First-principles data

| crystal | symmetry | system | method | remark | result |
|---|---|---|---|---|---|
| Cl-terminated Si(100)-(2×1), one Cl per dimer atom | - | etch step (*Ge)2SiCl2 → the surface without it + SiCl2(g) (SiCl2 leaving; once the site has reacted with 1 Cl2; Ge in place of three of the site's Si neighbours), 1.18 nm² surface cell | RPBE//r2SCAN+rVV10 | r2SCAN+rVV10 missed its lab check on barriers; includes the strain of a crowded layer; the saddle may be that of another motion | activation barrier 0.01 eV; transition-state energy relative to the adsorbed products 0.44 eV; overall barrier including desorption (largest rise from any state to a later one) 0.01 eV |
| Rh | Fm-3m | Cl trapped at a vacancy, Cl next to 12 Rh, including the vacancy's formation, Cl taken from HCl with release of H2 | r²SCAN | not checked against measurements | solution energy without ZPE correction 3.68 eV; solution energy E_sol including zero-point energy 3.66 eV |
| aminated monoclinic HfO2(001), with 3.8 bridging NH2 and 3.8 bridging OH per nm² | - | band of the bend of OH bonded to two Hf (the higher in wavenumber of 2 such; 4 modes per cell), cell area 1.1 nm² | GGA-PBEsol | not checked against measurements | I_IR per cell (E ⊥ surface) 1.8 km/mol |
| α-quartz silicon(IV) oxide | - | missing silicon atom (v_Si), charge 0, atom: O with 2 O at 1.45 to 1.46 Å, part of the defect | r²SCAN | - | O Bader charge q (ground state) -0.04 e; Bader charge difference Δq of O (defective minus pristine crystal) 1.58 e |
| amorphous hydrogenated silicon carbonitride (a-SiCN:H) containing 21 at.% hydrogen (Si46N32C26H28 model) | - | one Ne atom, lowest-energy site in one cell, centered 2.54 Å from the nearest atom of the pristine glass, shortest contact Ne–H 2.55 Å | PBE0-D3(BJ) on r2SCAN+rVV10 geometries | not checked against measurements; the glass is a bond-switching model | solution energy (relative to the free gas, negative if bound) -0.10 eV |
| GaAs | F-43m | ordered alloy with C on 1 of 8 Ga sites, neutral Ga7CAs8 cell of symmetry F-43m, in shear on (111) along [11-2], other stresses relaxed | r²SCAN | not checked against measurements; earlier instabilities weren't tested | τ_ideal (true shear stress, first peak) 5.29 GPa; engineering shear strain γ at the ideal shear strength 28 %; change in ideal shear strength relative to the pure host -16.8 % |
| an interstitial O2 molecule in amorphous In-Zn oxide (In:Zn = 1:2) | - | at a site beside a void where it rests at charge 0 as a triplet O2 molecule, with O bonded to In at 2.38 Å, and O bonded to In at 2.57 Å | HSE06 (relaxed in HSE06) | a learned potential made the glass; not checked against measurements, and a related check on crystals missed; one site in one model | effective correlation energy U 0.96 eV |
| P21/c monoclinic phase of HfO2 with Tb dopants at 12.5% of cation sites and charge-neutralizing O vacancies at 3.12% of sites | - | zero pressure, one Hf28Tb4O62 SQS | r2SCAN+rVV10 | - | average dynamical charge of Tb, Born (transverse) 3.95 e; average dynamical charge of Hf, Born (transverse) 5.08 e; average dynamical charge of O, Born (transverse) -2.55 e |